DFT results

* Ir4TiTa in F-43m, #216: PBE heat of formation -0.3 eV/atom
* BaCaZr2O6 in P4/mmm: r2SCAN calculated band gap 3.8 eV